DFT results

Crystal, Space group, Case, Theory, Density of states within about 0.2 eV of the Fermi energy [states/eV per atom]
monoclinic PtCoGeSi(100) slab, "P2_1, #4", t_film = 14.4 Å, MS2, 0.512
SnGe3, R3m, -, PBE, 0.061